* wurtzite GaN with Sc on 33.3% of the cation sites, (0001) film at -1% biaxial strain, one quasi-random Ga32Sc16N48 cell: DFT (PBEsol) (remark: not checked against measurements) k_t² 6.0 %
* AlN in the B4 (wurtzite) structure, (0001) film, ε_xx = ε_yy = +1%: r²SCAN+rVV10 (remark: this method missed its lab check) k_t² 8.9 %
* wurtzite AlN with Sc on 16.7% of the cation sites, with the dopants confined to every second basal plane, stress-free, Al40Sc8N48 cell: DFT (r2SCAN) (remark: the same calculation in r2SCAN+rVV10 missed its lab check) k_t² 9.9 %
* (Zn, Si)-codoped w-AlN with Zn on 8.33% and Si on 8.33% of cation sites, (0001) film, -1% epitaxial strain, one Al40Zn4Si4N48 SQS supercell: DFT (r2SCAN) (remark: the same calculation in r2SCAN+rVV10 missed its lab check) k_t² 3.9 %
* wurtzite Al0.67Sc0.33N doped with 8.33% B on the cation sites, (0001) film, +2% epitaxial strain, one Al28Sc16B4N48 SQS supercell: r²SCAN+rVV10 (remark: this method missed its lab check) k_t² 25.8 %
* (Ca, Ta)-codoped w-AlN with Ca on 8.33% and Ta on 4.17% of cation sites, fully relaxed, single Al42Ca4Ta2N48 SQS: r²SCAN+rVV10 (remark: this method missed its lab check) k_t² 9.4 %
* wurtzite Al0.67Sc0.33N with Zn on 8.33% of the cation sites and O on 8.33% of the anion sites, fully relaxed, single Al28Sc16Zn4N44O4 SQS: DFT (PBEsol) (remark: the same calculation in r2SCAN+rVV10 missed its lab check) k_t² 27.9 %
* wurtzite GaN with Mg on 8.33% of the cation sites and O on 8.33% of the anion sites, fully relaxed, single Ga44Mg4N44O4 SQS: r²SCAN+rVV10 (remark: not checked against measurements) k_t² 2.2 %
* wurtzite Al0.83Sc0.17N doped with 12.5% Y on the cation sites, fully relaxed, single Al34Sc8Y6N48 SQS: DFT (LDA) (remark: the same calculation in r2SCAN+rVV10 missed its lab check) k_t² 20.0 %
* (Ca, Ti)-codoped w-AlN with Ca on 16.7% and Ti on 16.7% of cation sites, (0001) film, +1% epitaxial strain, one Al32Ca8Ti8N48 SQS supercell: r²SCAN+rVV10 (remark: this method missed its lab check) k_t² 10.1 %
* w-AlN with 25% Y on the cation sublattice, ordered as complete columns parallel to c, Al36Y12N48 periodic cell, no epitaxial constraint, relaxed lattice: DFT (r2SCAN) (remark: the same calculation in r2SCAN+rVV10 missed its lab check) k_t² 9.4 %
* (Ca, Hf)-codoped w-AlN with Ca on 8.33% and Hf on 8.33% of cation sites, (0001) film, +1% epitaxial strain, one Al40Ca4Hf4N48 SQS supercell: DFT (PBEsol) (remark: the same calculation in r2SCAN+rVV10 missed its lab check) k_t² 14.5 %
* wurtzite GaN doped with 25% Lu on the cation sites, fully relaxed, single Ga36Lu12N48 SQS: DFT (r2SCAN) (remark: not checked against measurements) k_t² 6.9 %
* wurtzite AlN doped with 50% Er on the cation sites, fully relaxed, single Al24Er24N48 SQS: DFT (r2SCAN) (remark: the same calculation in r2SCAN+rVV10 missed its lab check) k_t² 21.7 %
* wurtzite GaN with Zn on 16.7% of the cation sites and Ge on 16.7% of the cation sites, stress-free, one quasi-random Ga32Zn8Ge8N48 cell: hybrid DFT (HSE06) (remark: not checked against measurements) k_t² 1.3 %
* wurtzite AlN doped with 33.3% Y on the cation sites, (0001) film, -2% epitaxial strain, one Al32Y16N48 SQS supercell: DFT (PBEsol) (remark: the same calculation in r2SCAN+rVV10 missed its lab check) k_t² 9.5 %
* wurtzite ZnO doped with 41.7% Be on the cation sites, fully relaxed, single Zn28Be20O48 SQS: DFT (LDA) (remark: not checked against measurements) k_t² 3.4 %
* wurtzite Al0.67Sc0.33N doped with 8.33% Ga on the cation sites, (0001) film, +2% epitaxial strain, one Al28Sc16Ga4N48 SQS supercell: DFT (PBEsol) (remark: the same calculation in r2SCAN+rVV10 missed its lab check) k_t² 36.5 %
* wurtzite GaN with Y on 8.33% of the cation sites, (0001) film at 0% biaxial strain, one quasi-random Ga44Y4N48 cell: DFT (r2SCAN) (remark: not checked against measurements) k_t² 3.2 %
* wurtzite Al0.67Sc0.33N with B on 16.7% of the cation sites, (0001) film at +2% biaxial strain, one quasi-random Al24Sc16B8N48 cell: DFT (LDA) (remark: the same calculation in r2SCAN+rVV10 missed its lab check) k_t² 27.2 %
* wurtzite GaN doped with 16.7% Sc on the cation sites, (0001) film, +3% epitaxial strain, one Ga40Sc8N48 SQS supercell: DFT (LDA) (remark: not checked against measurements) k_t² 11.9 %
* wurtzite Al0.75Sc0.25N doped with 16.7% La on the cation sites, fully relaxed, single Al28Sc12La8N48 SQS: hybrid DFT (HSE06) (remark: the same calculation in r2SCAN+rVV10 missed its lab check) k_t² 11.9 %
* wurtzite AlN doped with 20.8% Sc on the cation sites, fully relaxed, single Al38Sc10N48 SQS: DFT (r2SCAN) (remark: the same calculation in r2SCAN+rVV10 missed its lab check) k_t² 12.5 %
* wurtzite AlN with Ti on 8.33% of the cation sites and C on 8.33% of the anion sites, stress-free, one quasi-random Al44Ti4C4N44 cell: DFT (PBEsol) (remark: the same calculation in r2SCAN+rVV10 missed its lab check) k_t² 10.2 %